Computed values

compound & system & functional & remark & result \\
\hline
gas-phase reaction Al(CH3CH(CH3)O)(CH3)2 + SiH3NHSiH3 → Al(CH3CH(CH3)O)(N(SiH3)2)(CH3) + CH4 & second reactant: a molecular model of an imide bridge; surface modeled: silicon nitride & r2SCAN-D4//ωB97X-D3(BJ) & not checked against measurements & activation enthalpy at 298 K (from separated reactants, singlet path) -3.1 kJ/mol \\
gas-phase protolysis IrCp(CO)2 + HCOOH → Ir(HCOO)(CO)2 + CpH & - & ωB97M-V//ωB97X-D3(BJ) & this method missed its lab check on activation energies; part of the path wasn't followed, so the barrier may be higher & activation enthalpy at 298 K (from separated reactants, singlet path) 98.2 kJ/mol \\
gas-phase reaction AlH2Cl → AlH + HCl & - & ωB97M-V//PBE0-D3(BJ) & this method missed its lab check on main-group barriers & activation enthalpy at 298 K (one step) 299.9 kJ/mol \\
gas-phase reaction AsMe3 + NH3 → AsMe2(NH2) + CH4 & - & ωB97M-V//PBE0-D3(BJ) & not checked against measurements; the barrier from the reactants' complex may be much higher & activation enthalpy at 298 K (one step, from separated reactants) 255.9 kJ/mol; Gibbs energy of activation at 298 K and 1 bar (one step, from separated reactants) 296 kJ/mol; Gibbs energy of activation at 500 K and 1 bar (one step, from separated reactants) 323 kJ/mol; Gibbs energy of activation at 700 K and 1 bar (one step, from separated reactants) 349 kJ/mol \\